| compound | space group | case | functional | remark | result |
|---|---|---|---|---|---|
| [Cr(C2H3N3)(H2O)5]³⁺(aq) + C2H3N3(aq) ⇌ [Cr(C2H3N3)2(H2O)4]³⁺(aq) + H2O | - | ligand, in any protonation state: 1,2,4-triazole | LC-ωPBE-D3(BJ)/SMD//B3LYP-D4 with no outer waters | the same calculation in ωB97M-V/SMD missed its lab check; the method's mean absolute error on like measurements is 10.4 log units | log stability constant (log₁₀ K) at 25 °C 4.7 |
| one additional Cl atom incorporated in an amorphous Ru70Ta30 matrix | - | in one cell, at the highest saddle of the easiest endless path, with nearby atoms Ru 2.22, Ta 2.30, Ta 2.42, Ru 2.44, Ru 2.61, Ta 2.77, Ta 2.79 Å away, without zero-point energy | r²SCAN | not checked against measurements; a most stable site has a host atom moved to another place, and a lower one may have been missed; for H in metallic glasses such barriers are mostly above the measured ones; a learned potential made the glass | diffusion barrier 1.67 eV |
| two GaSe-type InTe layers stacked antiparallel in the AbbA BaaB sequence | - | sites lettered from the bottom, anions in capitals | rev-vdW-DF2 | not checked against measurements; sensitive to the choice of valence shells | distance from the top atomic plane of the lower layer to the bottom atomic plane of the upper layer 3.299 Å |
| monoclinic HfO2 | - | Br substitutional on O (Br(O)), charge -1, on the O site with 3 Hf at 2.04 to 2.14 Å | r²SCAN | - | 3-atom average of the O net atomic charge (Bader) at 2.9 Å from the defect center -1.34 e; O Bader charge averaged over 2 atoms of the type with the lower signed value among 2 types 3.0 Å from the defect center -1.35 e; Bader charge on a single O atom at 3.0 Å from the defect centre, the higher of 2 distinct values there -1.30 e; net atomic charge from Bader analysis for one Hf atom 3.1 Å from the center of the defect 2.63 e; net atomic charge from Bader analysis for one O atom 3.2 Å from the center of the defect -1.31 e; net atomic charge from Bader analysis for one Hf atom 3.3 Å from the center of the defect 2.64 e |
| reaction Rh(CH2CHCHCH2)(Cp)* → Rh(CH2CHCCH2)(Cp)* + H* on Rh(211) precovered with 1.7 (Cp) per nm² | - | 1.78 nm² cell | optB88-vdW//rev-vdW-DF2 | the same calculation in rev-vdW-DF2 missed its lab check on clean surfaces' barriers; the layer rearranges into a higher form than its reference, and a lower one may exist; the search may have missed a lower arrangement of the layer; it binds differently on the clean surface | coverage-induced shift of the transition-state energy from its clean-surface value, both relative to the gas phase 0.75 eV |
| amorphous phase of In-Ga-Zn-O with 1:3:2 cation stoichiometry | - | O atom (neighbours Ga at 1.93 Å (which has 4 O), Ga at 1.93 Å (4 O), Zn at 1.99 Å (4 O), Zn at 2.16 Å (4 O); 1.76 Å from the defect) at an O vacancy (charge +2; the missing O was bonded to 1 In, 1 Ga and 2 Zn; nearest metals Ga at 2.0 Å, Zn at 2.1 Å, Zn at 2.5 Å, In at 2.7 Å and Ga at 3.5 Å), 1 eV broadening, energy scale calibrated to ZnO's measured peak | r²SCAN with half a core hole | not checked against measurements; a learned potential made the glass; includes a lasting rearrangement of the glass | X-ray absorption cross-section σ at O K-edge peak 1 of 3 2.09 Mb; O K-edge absorption cross section at the 2nd of 3 peaks 0.94 Mb; oxygen K-edge X-ray absorption cross section at peak 3 of 3 0.55 Mb |
| amorphous phase of In-Ga-Zn-O with 3:1:1 cation stoichiometry | - | In atom (neighbours O at 2.11, 2.12, 2.15 and 2.16 Å; nearest metal Zn at 3.27 Å; 2.12 Å from the defect) with the most spin in its sphere at an O vacancy holding one H (charge 0; as H on metal; the missing O was bonded to 3 In; nearest metals In at 2.0 Å, In at 2.1 Å, In at 2.1 Å, Ga at 3.5 Å and In at 3.8 Å) | HSE06 on r²SCAN geometries | not checked against measurements; a learned potential made the glass; it may ionize in a larger cell; this method's Ga and In couplings were 30 to 70% too small in two measured radicals; the isotropic part lacks core polarization; this form is never the stable one in HSE06 | ¹¹⁵In isotropic hyperfine coupling constant 5025 MHz; smallest-magnitude eigenvalue of the In-115 hyperfine matrix 4947 MHz; principal value of A(¹¹⁵In) with the second-largest magnitude 4956 MHz; strongest principal hyperfine coupling to the indium-115 nucleus 5172 MHz |
| MoN | Pnma | Ir diffusing by the vacancy mechanism, on Mo's site, paired with a vacancy of Mo, axes b < c < a | r²SCAN | not checked against measurements; the perfect host can distort, which makes this less sure | solute–vacancy binding enthalpy at 0 K (positive when the pair is bound) 0.63 eV |
| a-Ga-Zn-O (cation ratio Ga:Zn = 2:1) | - | O atom (bonded to 3 Ga; 3.96 Å from the defect) at an O vacancy (charge +2; the missing O was bonded to 2 Ga and 2 Zn; nearest metals Ga at 2.1 Å, Zn at 2.2 Å, Ga at 2.4 Å, Ga at 3.5 Å and Zn at 3.5 Å) | LAK on r²SCAN geometries | such values missed their lab check; a learned potential made the glass; includes a lasting rearrangement of the glass | ¹⁷O quadrupolar coupling constant C_Q 4.92 MHz |
| Co(CH2CHCH2)(CO)3* → Co(CH2CHCH)(CO)3* + H* on Co-precovered Co/Si-terminated CoSi(100) (20.5 Co/nm²) | - | 1.56 nm² cell | harmonic transition-state theory on r²SCAN+rVV10//rev-vdW-DF2 | the same calculation in rev-vdW-DF2 missed its lab check on clean surfaces' barriers; the energy of spin polarization is rev-vdW-DF2's; DFT didn't follow the whole path; the slab's lower magnetic state isn't used; may be too fast, as any rise to the separated fragments isn't counted | log10 γ at 300 °C, γ = reaction probability per gas-surface collision 0.0 |
| Zr | P63/mmc | Zr-site Co at an ⟨a⟩ edge dislocation of the prismatic slip system, Burgers vector 1/3⟨11-20⟩, line along [0001], glide plane (1-100), one defect per 10.2 Å of line | r²SCAN on PBEsol geometries | this method missed its lab check in other metals | dislocation binding energy Eb (Eb > 0 means attraction) 1.42 eV |
| Si-I | - | pair made of a substitutional N dopant and a substitutional Ge dopant (N(Si)–Ge(Si)), net spin 1 μB at charge 0 and 0 μB at charge -1 | HSE06 | from an extrapolated curve; such barriers missed their lab check, and real ones can be far lower | classical barrier for hole capture at charge state -1 (configuration-coordinate diagram) 0.25 eV |
| N2H4 adsorbed on a Ru(10-15) slab already carrying 1.2 chd per nm² | - | 1.69 nm² cell, chd: 1,3-cyclohexadiene | RPBE//rev-vdW-DF2 | the same calculation in rev-vdW-DF2 missed its lab check on clean surfaces; the clean surface's cell may differ in width | ΔE_ads relative to the clean surface (positive = weaker adsorption) 0.37 eV |
| gas-phase dissociative electron attachment e⁻ + LaH(OEt)2 → La(OEt)2⁻ + H | - | - | PBE0-D3(BJ)//ωB97X-D3(BJ) | not checked against measurements | thermodynamic threshold (T = 0 K) 2.09 eV |
| AlN | P63mc | (10-10) cleavage through a layer of substitutional Si on Al sites, wurtzite structure, 1.62 Si per nm² or 1 per 4 primitive cells of the plane, neutral cell, cut between atomic planes 1.79 Å apart, with Al and N outermost on both sides, with Si in the crystal before cleaving | r²SCAN | - | q_Bader(Si) 3.02 e; closest Si-N contact 1.78 Å; dilation normal to the plane of the sheet -0.01 Å |
| a free-standing (0001) film of 7 cation layers cut from wurtzite (P63mc) ZnO | - | 2×2 cell, with 2 × (OH⁻ added on the positive face and H⁺ added on the negative face), doped with 2 N for O and 1 O vacancy per 36 Å² cell, dopants in the middle layers | r²SCAN+rVV10 | not checked against measurements | mean doping-induced bond-vector change in cation layer 7 from the positive polar face 0.03 Å |